[DFT-HSE06] GdAlO3 (Imma), neutral Gd vacancy defect (VGd), 40-atom host supercell, chemical potentials taken from the elemental phases (remark: doubtful: it includes the strain energy of another functional's geometry): energy of formation = 14.26 eV
[DFT-r2SCAN] Mg4Au3Cu (R-3m), neutral Cu vacancy, 32-atom cell, from the pure elements: energy of formation = -0.09 eV
[DFT-r2SCAN] CsUZrTe5 (Pmma), neutral Cs vacancy defect (VCs), 32-atom host supercell, chemical potentials taken from the elemental phases (remark: doubtful): energy of formation = 3.29 eV
[BLYP] Zr10Ga3Sb3 (P-62m), neutral Zr vacancy (8-fold site), 32-atom cell, from the pure elements (remark: doubtful: it includes the strain energy of another functional's geometry): energy of formation = 1.03 eV
[optB88-vdW] Pb5SnSSe5 (P1), neutral S-on-Se antisite defect (SSe) (site 3 of 5), 36-atom host supercell, chemical potentials taken from the elemental phases (remark: doubtful: it includes the strain energy of another functional's geometry): energy of formation = -0.19 eV
[DFT-PBEsol] Pd2SbTe3 (P-3), neutral Pd-on-Sb antisite, 36-atom cell, from the pure elements: energy of formation = 0.64 eV
[DFT-PBEsol] Sc5SiTe5 (P-1), neutral Sc vacancy defect (VSc) (site 2 of 3), 33-atom host supercell, chemical potentials taken from the elemental phases: energy of formation = 3.38 eV
[r2SCAN+rVV10] AuAg4In7 (Amm2), neutral In vacancy defect (VIn) (6-fold site), 24-atom host supercell, chemical potentials taken from the elemental phases (remark: doubtful: it includes the strain energy of another functional's geometry): energy of formation = 0.98 eV